{"compound": "hexagonal tantalum(III) nitride", "space_group": "P-6m2", "system": "interstitial carbon diffusion, at rest C takes a site of N and pushes that atom out, in the slowest direction, along [001]", "method": "r2SCAN+rVV10 + harmonic transition-state theory on rescaled r2SCAN geometries and vibrations", "remark": "not checked against measurements; a lower path may have been missed; most of the impurity would be trapped at vacancies, so a measured diffusivity would be lower", "log10 diffusivity (m²/s, T = 100 °C)": -49.2, "log10 diffusivity (m²/s, T = 400 °C)": -30.5, "log10 diffusivity (m²/s, T = 800 °C)": -21.8, "diffusion activation energy Q (from the slope of the Arrhenius plot at 400 °C) [eV]": 3.11, "base-10 logarithm of the Arrhenius prefactor for diffusion in m²/s at 400 °C": -7.3}
{"compound": "ZrB2", "space_group": "P6/mmm", "system": "H migration by the interstitial mechanism, no tunneling, in the slowest direction, along [001]", "method": "RPBE + harmonic transition-state theory on rescaled r2SCAN geometries and vibrations", "remark": "not checked against measurements", "log10 diffusivity (m²/s, T = 100 °C)": -20.2, "log10 diffusivity (m²/s, T = 400 °C)": -13.8, "log10 diffusivity (m²/s, T = 800 °C)": -10.9, "diffusion activation energy Q (from the slope of the Arrhenius plot at 400 °C) [eV]": 1.07, "base-10 logarithm of the Arrhenius prefactor for diffusion in m²/s at 400 °C": -5.9}